First-principles data

Compound, Symmetry, Case, Theory, Computed minimum direct band gap [eV]
Pb3S3Se2Sn2, I4mm, -, DFT (r2SCAN), 0.332
AsLi3(0001) surface, P63/mmc, 15.6 Å thick film, hybrid DFT (HSE06), 1.967
InS2Sc(11-20) surface, R-3m, 7.4 Å thick film, LAK, 1.889
Ca2N3Nb, C2/c, -, hybrid DFT (HSE06), 2.614
ordered AlP0.5As0.5(110) surface, I-42d, 7.9 Å thick film, HLE16, 2.298
PbS2, Pa-3, -, DFT (r2SCAN), 1.376
CuAlSTe, Cc, "(010) surface, 11.9 Å film", hybrid DFT (HSE06), 2.400
CaK2S4Sn2(100) surface, C2/m, 13.0 Å thick film, hybrid DFT (HSE06), 1.790
scheelite-type CsTcO4, I41/a, "(001) surface, 3.5 Å film", DFT (r2SCAN), 4.267
Br6Rb2Zr, Fm-3m, -, DFT (r2SCAN), 3.101
AcTlSe2, R-3m, -, hybrid DFT (HSE06), 2.500
CdO6SnW(100) surface, P42nm, 4.8 Å thick film, hybrid DFT (HSE06), 4.250